Calculated properties

crystal  system  method  remark  Δφ (electrostatic potential in vacuum, above minus below) [mV]  frequency of the shearing vibration between rigid layers [cm⁻¹]  rigid-layer breathing mode frequency [cm⁻¹]
bilayer van der Waals heterostructure of MgBr₂ on GaSe in the antiparallel AbbA BaC configuration  sites labeled bottom to top, uppercase for anions and lowercase for cations, strained to the same lattice parameter  rev-vdW-DF2  not checked against measurements  103.3  12.9  27.8